First-principles data

[r2SCAN with HSE06 band edges] Al3BC3 (No. 185), vacant B site, site 4b at 1/3 2/3 0.26 (remark: further charges may be stable): (-/0) CTL above the VBM = 1.34 eV, (-/0) CTL below the CBM = 1.23 eV, (2-/-) CTL above the VBM = 1.85 eV, (2-/-) CTL below the CBM = 0.73 eV, (3-/2-) CTL above the VBM = 2.36 eV, (3-/2-) CTL below the CBM = 0.22 eV
[hybrid DFT (HSE06)] trigonal selenium, Sb substitutional: (-/0) CTL above the VBM = 0.81 eV, (-/0) CTL below the CBM = 0.76 eV
[DD-RSH-CAM] Cd2SeS (P3m1), Li on Cd's site, site 1a at 0 0 0 (remark: further charges may be stable): (-/+) CTL above the VBM = 0.50 eV, (-/+) CTL below the CBM = 1.76 eV
[r2SCAN+rVV10 with HSE06 band edges] CdErCsTe3 (No. 63), Cd antisite on the Er site (remark: further charges may be stable; 4f levels left out): (-/0) CTL above the VBM = 0.40 eV, (-/0) CTL below the CBM = 1.80 eV
[hybrid DFT (HSE06)] AcSF (No. 129), H interstitial defect: (-/+) CTL above the VBM = 2.59 eV, (-/+) CTL below the CBM = 0.32 eV
[DD-RSH-CAM] SiAs4Se8 (No. 216), H interstitial defect: (0/+) CTL above the VBM = 1.00 eV, (0/+) CTL below the CBM = 0.00 eV
[DD-RSH-CAM] chalcopyrite zinc silicon phosphide, Li-on-Zn substitution: (-/0) CTL above the VBM = 0.04 eV, (-/0) CTL below the CBM = 1.99 eV
[hybrid DFT (HSE06)] cubic dysprosia, Ru interstitial defect (remark: further charges may be stable; 4f levels left out): (3+/4+) CTL above the VBM = 0.52 eV, (3+/4+) CTL below the CBM = 4.97 eV, (2+/3+) CTL above the VBM = 1.46 eV, (2+/3+) CTL below the CBM = 4.02 eV, (+/2+) CTL above the VBM = 3.61 eV, (+/2+) CTL below the CBM = 1.88 eV
[hybrid DFT (HSE06)] Mg2TeSe (Cm), Te vacancy, site 2a at 0.67 0 0.53: (0/2+) CTL above the VBM = 1.60 eV, (0/2+) CTL below the CBM = 1.41 eV, (-/0) CTL above the VBM = 2.93 eV, (-/0) CTL below the CBM = 0.09 eV
[DFT (r2SCAN)] monoclinic zirconium dioxide (No. 14), La–Sr defect pair (La_Zr–Sr_Zr) (remark: the host may rearrange around La_Zr–Sr_Zr(0); the host may rearrange around La_Zr–Sr_Zr(-1)): (-/0) CTL above the VBM = 0.23 eV
[DD-RSH-CAM] lutetium tantalate (No. 88), Ta antisite on the Lu site (remark: further charges may be stable): (+/2+) CTL above the VBM = 4.97 eV, (+/2+) CTL below the CBM = 2.26 eV, (0/+) CTL above the VBM = 5.98 eV, (0/+) CTL below the CBM = 1.25 eV
[hybrid DFT (HSE06)] 4H-silicon carbide (No. 186), Be–P defect pair (Be_Si–P_Si) (remark: at or just beyond a band edge in HSE06): (0/+) CTL above the VBM = -0.09 eV, (0/+) CTL below the CBM = 3.23 eV
[hybrid DFT (HSE06)] In2BaO4 (No. 14), In antisite on the Ba site, site 4e at 0.25 0.74 0.31: (0/+) CTL above the VBM = 2.78 eV, (0/+) CTL below the CBM = 0.00 eV
[r2SCAN with HSE06 band edges] FeSe2 (Pa-3), O on Se's site: (0/2+) CTL above the VBM = 1.33 eV, (0/2+) CTL below the CBM = 0.26 eV
[r2SCAN+rVV10 with HSE06 band edges] Sc2TeS2 (No. 71), vacant S site (remark: further charges may be stable): (+/2+) CTL above the VBM = 0.86 eV, (+/2+) CTL below the CBM = 0.66 eV
[DD-RSH-CAM] Ba2SrTeO6 (R-3), N on O's site: (2+/3+) CTL above the VBM = 0.88 eV, (2+/3+) CTL below the CBM = 6.11 eV, (+/2+) CTL above the VBM = 2.56 eV, (+/2+) CTL below the CBM = 4.43 eV, (0/+) CTL above the VBM = 2.75 eV, (0/+) CTL below the CBM = 4.25 eV